Simulation summary

FeAlF6 [R-3], T = 600 K / r2SCAN+U / median mean free path of heat carriers: 6.6 nm / median heat-carrier speed: 3.1 km/s / median τ of heat-carrying phonons: 2.0 ps
Na2Cd3Br8 [C2/m] / r2SCAN+rVV10 / root-mean-square displacement of Na along one axis at 298 K: 0.187 Å / root-mean-square displacement of Cd along one axis at 298 K: 0.161 Å / root-mean-square displacement of Br along one axis at 298 K: 0.164 Å